Calculated properties

DFT-PBEsol gives platinum on a lattice site (Pt_Ir) in iridium (Ir) (1 out of 27) a unit cell dimension a of 3.836 angstrom, an average nearest-neighbor distance at the 12-coordinate dopant site of 2.733 angstrom and an atomic volume change ΔΩ/Ω0 of 0.253 %.
DFT-PBEsol predicts that NiTe2 [Pa-3] has a unit cell dimension a of 6.310 angstrom. As measured, NiTe2 (Pa-3) has a = 6.374 Å (pyrite, synthesized under high pressure).
DFT-PBEsol gives aluminum replacing silicon (Al_Si) (site 8 of 8) in 24R-carborundum (12.5% Al-doped) a unit cell dimension a of 3.083 angstrom, a c-axis length of 61.46 angstrom, an average nearest-neighbor distance at the 4-coordinate dopant site of 1.994 angstrom and an atomic volume change ΔΩ/Ω0 of 2.012 %.
DFT (r2SCAN) predicts that niobium replacing tantalum (Nb_Ta) in TaSiAs [P4/nmm] (1 out of 8) has a unit cell dimension a of 3.504 angstrom, a c-axis length of 7.877 angstrom, an average nearest-neighbor distance at the 9-coordinate dopant site of 2.695 angstrom and an atomic volume change ΔΩ/Ω0 of 0.057 %.